Formula & System & Functional & Remark & N 1s BE (vs. E_vac of the adsorbate-free surface, one-point calibration to experiment) [eV] & EB(N 1s) − EB(substrate N 1s) [eV] & N 1s XPS shift due to initial-state effects, measured from the substrate's own peak [eV] & Relaxation contribution to the N 1s chemical shift with respect to the substrate peak [eV] \\
\hline
β-Si3N4(0001) surface with 6.0 NH2 and 6.0 NH groups per nm² & surface N atom (bonded to 2 H and Si, and to W of the adsorbate; donating 2 H bonds to N; 0.1 Å below the adsorbate-free surface's top heavy atom) beside intact adsorbed WF6, adsorbate coverage of 0.67 per nm² & r2SCAN ΔSCF on r2SCAN+rVV10 geometries & its lab check passed, but had no case like this & 402.85 & 2.43 & 1.94 & 0.49 \\